Simulation summary

Q: What does HSE06 on r²SCAN geometries give for an O atom (bonded to 1 In and 2 Ga; 3.96 Å from the defect) at interstitial H (charge -1; as H on metal; nearest metals In at 1.9 Å, In at 1.9 Å, Ga at 2.7 Å, Ga at 2.8 Å and Ga at 3.3 Å) in amorphous In-Ga oxide (In:Ga = 1:2) (remark: such values missed their lab check; a learned potential made the glass; usually not the lowest form at this charge)?
A: The NQCC C_Q for ¹⁷O is 5.15 MHz.

Q: What does RPBE//r²SCAN+rVV10 give for the reaction HfBr* + F* + HBr(g) → HfBr2* + HF(g) at a top Hf atom (originally bonded to 5 F and 1 O) on amorphous HfO2 with 6.7 F per nm² (1.19 nm² cell) (remark: not checked against measurements; a state may be metastable; one patch of a glass that a learned potential made; the surface is metastable, as it has a lower form)?
A: The ligand-uptake reaction energy is 0.48 eV.